The band of the O-H stretch of weakly hydrogen-bonded OH bonded to Si (the higher in wavenumber of 2 such; 2 modes per cell) at the reacting site before the step Mo(CO)6 → Mo(CO)5* + CO on α-cristobalite SiO₂(101) slab bearing 4.9 single silanols (≡Si-OH) per square nanometer of surface (in-plane cell area of 1.6 nm²) was studied in PBEsol (remark: not checked against measurements), where its infrared intensity per cell for polarization perpendicular to the surface equals 3.6 km/mol.